Computed values

formula & space group & functional & remark & formation energy [eV/atom] \\
\hline
Hf2FeNi6 & C2/m & DFT (r2SCAN) & - & -0.4 \\
CPb$_3$ & Pmmn, no. 59 & DFT (r2SCAN) & - & 0.8 \\
InGa2Sb3 & C2221 & DFT-PBEsol & - & 0.0 \\
ordered WSe$_{0.5}$S$_{0.25}$Te$_{1.25}$ & Cm, no. 8 & optPBE-vdW & doubtful: it includes the strain energy of another functional's geometry & -0.2 \\
InIrNb & P$\bar{6}$2m, no. 189 & DFT (LDA) & doubtful: it includes the strain energy of another functional's geometry & -0.3 \\
CoW$_5$Ta$_6$ & Immm, no. 71 & DFT (r2SCAN) & - & -0.1 \\
CsKLaBiSe4 & P2/m & TM & - & -1.3 \\
GaAl3SbPAs2 & Amm2 & AM05 & - & -0.3 \\
NiRh$_3$ & Pmmm, no. 47 & hybrid DFT (HSE06) & doubtful: it includes the strain energy of another functional's geometry & 0.1 \\
ordered Cd$_{0.2}$Zn$_{0.8}$O & I$\bar{4}$, no. 82 & r2SCAN+D4 & - & -1.6 \\
AlPt$_2$Mg & P4/mmm, no. 123 & optB88-vdW & doubtful: it includes the strain energy of another functional's geometry & -1.0 \\
Tl$_5$AlGa$_3$Hf$_3$ & F222, no. 22 & DFT (LDA) & doubtful: it includes the strain energy of another functional's geometry & 0.0 \\
Hf3Pd5 & P4/mmm & DFT-PBEsol & - & -0.8 \\
GaFe$_5$V$_4$ & P4/mmm, no. 123 & DFT (r2SCAN) & doubtful & -0.1 \\
AlTaTi & P6$_3$/mmc, no. 194 & SCAN+rVV10 & doubtful: it includes the strain energy of another functional's geometry & -0.3 \\
CdMg$_5$YLa & P4/mmm, no. 123 & r2SCAN+D3(BJ) & - & -0.2 \\
SnAu$_8$ & I4/mmm, no. 139 & DFT-PBEsol & - & 0.0 \\
BiHg$_3$AgO$_6$ & R$\bar{3}$c, no. 167 & DFT-PBEsol & - & -0.5 \\
ordered Hf$_{0.25}$Zr$_{0.75}$Se$_3$ & Cm, no. 8 & rVV10 & - & -1.0 \\
Zr3PtNi2Zn3 & P-62m & hybrid DFT (HSE06) & doubtful: it includes the strain energy of another functional's geometry & -0.6 \\
ordered Cu$_2$HgSiTe$_{1.5}$S$_{2.5}$ & Pm, no. 6 & hybrid DFT (HSE06) & - & -0.4 \\
Zn$_2$Ni$_3$Ti & P4/mmm, no. 123 & GAM & doubtful: it includes the strain energy of another functional's geometry & -0.3 \\
RhCuLaGe$_2$ & I$\bar{4}$m2, no. 119 & hybrid DFT (HSE06) & doubtful: it includes the strain energy of another functional's geometry & -0.8 \\
SnGe6SeS4Te2 & Imm2 & BLYP & doubtful: it includes the strain energy of another functional's geometry & -0.2 \\